Calculated properties

At the DFT (r2SCAN) level, luzonite-type In0.25Ga0.75P shows a powder d of 41.8 pm/V, a largest d with pump and harmonic polarised alike of 57.1 pm/V, a refractive index of 3.087 and a Miller ratio of 0.067 pm/V.
According to DFT (r2SCAN), Ga2MgTe4 (I-4) has a powder d of 61.1 pm/V, a largest d with pump and harmonic polarised alike of 83.5 pm/V and a Miller ratio of 0.200 pm/V.